DFT results

glassy In2O3, O atom (bonded to 3 In; 3.14 Å from the defect) at an O vacancy (charge 0; the missing O was bonded to 4 In; nearest metals In at 1.9 Å, In at 2.1 Å, In at 2.3 Å, In at 2.8 Å and In at 3.9 Å) by r2SCAN meta-GGA (remark: such values missed their lab check; a learned potential made the glass; the structure isn't a minimum in HSE06; it may ionize in a larger cell) → quadrupole coupling C_Q of ¹⁷O 5.69 MHz, field-gradient asymmetry η 0.40
amorphous In-Zn-O with In:Zn = 2:1, O atom (bonded to 4 In at 2.05 to 2.29 Å), non-defective cell, melt-quench realization 3 by r²SCAN with semicore states (remark: such values missed their lab check; a learned potential made the glass) → quadrupole coupling C_Q of ¹⁷O -2.66 MHz
amorphous mixed oxide of indium, gallium and zinc in the atomic proportions 2:3:1, O atom (bonded to 1 In, 1 Ga and 1 Zn at 1.84 to 2.07 Å), non-defective cell, melt-quench realization 8 by LAK on r²SCAN geometries (remark: such values missed their lab check; a learned potential made the glass) → quadrupole coupling C_Q of ¹⁷O 5.26 MHz
amorphous In-Zn oxide (In:Zn = 1:2), O atom (bonded to 2 In and 2 Zn; 3.20 Å from the defect) at an O vacancy (charge +2; the missing O was bonded to 2 In and 1 Zn; nearest metals In at 2.1 Å, Zn at 2.2 Å, In at 2.3 Å, Zn at 2.6 Å and Zn at 3.2 Å) by LAK on r²SCAN geometries (remark: such values missed their lab check; a learned potential made the glass) → quadrupole coupling C_Q of ¹⁷O -3.93 MHz
amorphous Ga-Zn-O with Ga:Zn = 2:1, O atom (bonded to 1 Ga and 2 Zn; 2.79 Å from the defect) at an O vacancy holding one H (charge +1; as H on metal; the missing O was bonded to 2 Ga and 2 Zn; nearest metals Ga at 1.7 Å, Ga at 2.2 Å, Zn at 2.5 Å, Zn at 2.5 Å and Zn at 2.9 Å) by r2SCAN meta-GGA (remark: such values missed their lab check; a learned potential made the glass) → quadrupole coupling C_Q of ¹⁷O 5.27 MHz, field-gradient asymmetry η 0.60
amorphous In-Zn oxide (In:Zn = 1:3), O atom (bonded to 4 Zn; 3.89 Å from the defect) at an O vacancy (charge +2; the missing O was bonded to 4 Zn; nearest metals Zn at 1.5 Å, Zn at 1.9 Å, Zn at 2.8 Å, Zn at 2.9 Å and Zn at 3.0 Å) by LAK on r²SCAN geometries (remark: such values missed their lab check; a learned potential made the glass; includes a lasting rearrangement of the glass) → quadrupole coupling C_Q of ¹⁷O 1.28 MHz
amorphous Ga-Zn-O with Ga:Zn = 1:2, O atom (bonded to 1 Ga and 3 Zn; 3.20 Å from the defect) at interstitial H (charge -1; as a hydroxyl; nearest metals Zn at 2.4 Å, Zn at 2.4 Å, Zn at 2.7 Å, Zn at 2.9 Å and Ga at 3.3 Å) by HSE06 on r²SCAN geometries (remark: such values missed their lab check; a learned potential made the glass; metals trap two of the electrons, and in HSE06 such forms are almost never as stable as charge +1; includes a lasting rearrangement of the glass) → quadrupole coupling C_Q of ¹⁷O 3.05 MHz
amorphous In-Zn-O with In:Zn = 1:1, O atom (bonded to 2 In and 2 Zn; 3.90 Å from the defect) at interstitial H (charge -1; as a hydroxyl; nearest metals In at 2.6 Å, Zn at 2.6 Å, In at 2.6 Å, In at 2.9 Å and Zn at 2.9 Å) by HSE06 on r²SCAN geometries (remark: such values missed their lab check; a learned potential made the glass; metals trap two of the electrons, and in HSE06 such forms are almost never as stable as charge +1; includes a lasting rearrangement of the glass; the sign means little, as η is near 1) → quadrupole coupling C_Q of ¹⁷O -3.44 MHz
amorphous In-Ga-O with In:Ga = 1:5, O atom (bonded to 3 Ga at 1.80 to 2.00 Å), non-defective cell, melt-quench realization 7 by r²SCAN with semicore states (remark: such values missed their lab check; a learned potential made the glass) → quadrupole coupling C_Q of ¹⁷O 5.34 MHz
amorphous Ga-Zn oxide (Ga:Zn = 5:1), O atom (bonded to 3 Ga at 1.86 to 1.93 Å), defect-free, quenched sample 6 by r²SCAN with semicore states (remark: such values missed their lab check; a learned potential made the glass) → quadrupole coupling C_Q of ¹⁷O 6.30 MHz
amorphous mixed oxide of indium, gallium and zinc in the atomic proportions 1:4:1, O atom (bonded to 1 In, 1 Ga and 2 Zn at 1.97 to 2.30 Å), non-defective cell, melt-quench realization 6 by LAK on r²SCAN geometries (remark: such values missed their lab check; a learned potential made the glass) → quadrupole coupling C_Q of ¹⁷O -1.91 MHz
amorphous In-Ga-O with In:Ga = 1:2, O atom (bonded to 2 In and 2 Ga; 3.68 Å from the defect) at interstitial H (charge -1; as a hydroxyl; nearest metals Ga at 2.4 Å, Ga at 2.5 Å, Ga at 2.7 Å, Ga at 2.8 Å and In at 3.2 Å) by r2SCAN meta-GGA (remark: such values missed their lab check; a learned potential made the glass; it may ionize in a larger cell; metals trap two of the electrons, and in HSE06 such forms are almost never as stable as charge +1; the sign means little, as η is near 1) → quadrupole coupling C_Q of ¹⁷O 3.67 MHz, field-gradient asymmetry η 0.94
amorphous mixed oxide of indium, gallium and zinc in the atomic proportions 4:1:1, O atom (bonded to 4 In; 3.80 Å from the defect) at interstitial H (charge -1; as H on metal; nearest metals Zn at 1.7 Å, In at 1.8 Å, Ga at 2.8 Å, In at 3.3 Å and In at 3.4 Å) by r2SCAN meta-GGA (remark: such values missed their lab check; a learned potential made the glass; usually not the lowest form at this charge) → quadrupole coupling C_Q of ¹⁷O -2.08 MHz, field-gradient asymmetry η 0.76
amorphous InGaZnO4 (cooled at 3 K/ps), O atom (bonded to 1 In, 2 Ga and 1 Zn; 2.79 Å from the defect) at an O vacancy with one H 4.4 Å away (charge +1; as H on metal; the missing O was bonded to 2 Ga and 1 Zn; the metals nearest to the vacant site are Ga at 1.8 Å, Ga at 2.0 Å, Zn at 2.7 Å, Zn at 2.9 Å and Zn at 3.2 Å) by r2SCAN meta-GGA (remark: such values missed their lab check; a learned potential made the glass) → quadrupole coupling C_Q of ¹⁷O 2.24 MHz, field-gradient asymmetry η 0.52
amorphous Ga-Zn-O with Ga:Zn = 1:5, O atom (bonded to 1 Ga and 3 Zn; 3.95 Å from the defect) at interstitial H (charge -1; as H on metal; nearest metals Zn at 1.6 Å, Zn at 1.7 Å, Zn at 2.7 Å, Zn at 2.9 Å and Zn at 3.0 Å) by r2SCAN meta-GGA (remark: such values missed their lab check; a learned potential made the glass; usually not the lowest form at this charge; includes a lasting rearrangement of the glass) → quadrupole coupling C_Q of ¹⁷O -3.32 MHz, field-gradient asymmetry η 0.36
amorphous In-Zn-O with In:Zn = 1:5, O atom (bonded to 4 Zn; 3.83 Å from the defect) at interstitial H (charge -1; as a hydroxyl; nearest metals Zn at 2.0 Å, Zn at 2.3 Å, Zn at 2.5 Å, Zn at 2.5 Å and Zn at 2.8 Å) by HSE06 on r²SCAN geometries (remark: such values missed their lab check; a learned potential made the glass; it may ionize in a larger cell; metals trap two of the electrons, and in HSE06 such forms are almost never as stable as charge +1) → quadrupole coupling C_Q of ¹⁷O -0.96 MHz
amorphous In-Ga oxide (In:Ga = 1:1), O atom (bonded to 2 In and 1 Ga at 1.85 to 2.26 Å), defect-free, quenched sample 8 by r²SCAN with semicore states (remark: such values missed their lab check; a learned potential made the glass; the sign means little, as η is near 1) → quadrupole coupling C_Q of ¹⁷O 2.85 MHz
amorphous In-Ga-Zn oxide (In:Ga:Zn = 1:2:1), O atom (bonded to 3 Ga; 1.70 Å from the defect) at interstitial H (charge -1; as a hydroxyl; nearest metals Zn at 2.5 Å, Zn at 2.5 Å, Ga at 2.6 Å, Ga at 2.6 Å and Ga at 2.9 Å) by r2SCAN meta-GGA (remark: such values missed their lab check; a learned potential made the glass; metals trap two of the electrons, and in HSE06 such forms are almost never as stable as charge +1; includes a lasting rearrangement of the glass) → quadrupole coupling C_Q of ¹⁷O 4.68 MHz, field-gradient asymmetry η 0.66
amorphous mixed oxide of indium, gallium and zinc in the atomic proportions 3:2:1, O atom (bonded to 3 In and 1 Ga at 1.96 to 2.32 Å), non-defective cell, melt-quench realization 4 by LAK on r²SCAN geometries (remark: such values missed their lab check; a learned potential made the glass) → quadrupole coupling C_Q of ¹⁷O 2.14 MHz
amorphous mixed oxide of indium, gallium and zinc in the atomic proportions 1:1:4, O atom (bonded to 2 In and 2 Zn; 3.44 Å from the defect) at an O vacancy (charge 0; the missing O was bonded to 2 In and 2 Zn; nearest metals In at 1.5 Å, Zn at 1.8 Å, Zn at 2.2 Å, Ga at 3.0 Å and In at 3.1 Å) by LAK on r²SCAN geometries (remark: such values missed their lab check; a learned potential made the glass) → quadrupole coupling C_Q of ¹⁷O -3.97 MHz
amorphous mixed oxide of indium, gallium and zinc in the atomic proportions 10:1:1, O atom (bonded to 3 In at 2.07 to 2.13 Å), non-defective cell, melt-quench realization 7 by r²SCAN with semicore states (remark: such values missed their lab check; a learned potential made the glass) → quadrupole coupling C_Q of ¹⁷O 3.22 MHz
amorphous mixed oxide of indium, gallium and zinc in the atomic proportions 1:3:2, O atom (bonded to 2 In, 1 Ga and 1 Zn at 1.88 to 2.22 Å), non-defective cell, melt-quench realization 8 by LAK on r²SCAN geometries (remark: such values missed their lab check; a learned potential made the glass; the sign means little, as η is near 1) → quadrupole coupling C_Q of ¹⁷O 2.82 MHz
glassy Ga2O3, O atom (bonded to 3 Ga at 1.83 to 1.89 Å) (the highest in coupling of 3 such), non-defective cell, melt-quench realization 6 by r²SCAN with semicore states (remark: such values missed their lab check; a learned potential made the glass) → quadrupole coupling C_Q of ¹⁷O 6.78 MHz
amorphous In-Ga-O with In:Ga = 3:1, O atom (bonded to 1 In and 2 Ga at 1.93 to 2.04 Å), non-defective cell, melt-quench realization 5 by r²SCAN with semicore states (remark: such values missed their lab check; a learned potential made the glass) → quadrupole coupling C_Q of ¹⁷O 5.16 MHz
amorphous mixed oxide of indium, gallium and zinc in the atomic proportions 2:1:3, O atom (bonded to 2 In and 1 Zn; 3.75 Å from the defect) at an O vacancy holding one H (charge -1; as H on metal; the missing O was bonded to 2 In and 2 Zn; nearest metals Zn at 1.7 Å, In at 1.8 Å, Zn at 2.0 Å, In at 2.4 Å and In at 3.5 Å) by LAK on r²SCAN geometries (remark: such values missed their lab check; a learned potential made the glass; it may ionize in a larger cell; metals trap two of the electrons, and in HSE06 such forms are almost never as stable as charge +1) → quadrupole coupling C_Q of ¹⁷O -4.71 MHz
amorphous In-Ga-Zn oxide (In:Ga:Zn = 5:1:6), O atom (bonded to 1 In, 1 Ga and 1 Zn; 3.10 Å from the defect) at interstitial H (charge +1; as a hydroxyl; nearest metals Zn at 2.4 Å, Ga at 2.6 Å, Zn at 2.6 Å, Zn at 2.7 Å and In at 2.8 Å) by r2SCAN meta-GGA (remark: such values missed their lab check; a learned potential made the glass) → quadrupole coupling C_Q of ¹⁷O 4.62 MHz, field-gradient asymmetry η 0.37
amorphous mixed oxide of indium, gallium and zinc in the atomic proportions 1:3:6, O atom (bonded to 1 Ga and 3 Zn; 3.70 Å from the defect) at interstitial H (charge +1; as a hydroxyl; nearest metals Zn at 2.4 Å, Zn at 2.4 Å, Zn at 2.5 Å, In at 2.8 Å and Ga at 2.8 Å) by r2SCAN meta-GGA (remark: such values missed their lab check; a learned potential made the glass; includes a lasting rearrangement of the glass) → quadrupole coupling C_Q of ¹⁷O 2.65 MHz, field-gradient asymmetry η 0.22
amorphous In-Zn-O with In:Zn = 5:1, O atom (bonded to 3 In and 1 Zn; 3.98 Å from the defect) at interstitial H (charge +1; as a hydroxyl; nearest metals Zn at 2.5 Å, In at 2.6 Å, In at 2.6 Å, In at 3.0 Å and Zn at 3.2 Å) by HSE06 on r²SCAN geometries (remark: such values missed their lab check; a learned potential made the glass) → quadrupole coupling C_Q of ¹⁷O -2.14 MHz
amorphous mixed oxide of indium, gallium and zinc in the atomic proportions 2:1:1, O atom (bonded to 1 In, 1 Ga and 1 Zn; to 1 In, 1 Ga and 2 Zn without the defect; 2.72 Å from the defect) at interstitial H (charge +1; as a hydroxyl; nearest metals Zn at 2.5 Å, In at 2.5 Å, Ga at 2.7 Å, In at 2.7 Å and In at 2.9 Å) by HSE06 on r²SCAN geometries (remark: such values missed their lab check; a learned potential made the glass; includes a lasting rearrangement of the glass) → quadrupole coupling C_Q of ¹⁷O 5.98 MHz
amorphous In-Ga-O with In:Ga = 2:1, O atom (bonded to 2 In and 2 Ga; 2.38 Å from the defect) at interstitial H (charge -1; as H on metal; nearest metals Ga at 1.7 Å, In at 2.2 Å, In at 2.8 Å, Ga at 2.9 Å and Ga at 3.1 Å) by HSE06 on r²SCAN geometries (remark: such values missed their lab check; a learned potential made the glass; the structure isn't a minimum in HSE06; usually not the lowest form at this charge) → quadrupole coupling C_Q of ¹⁷O -2.93 MHz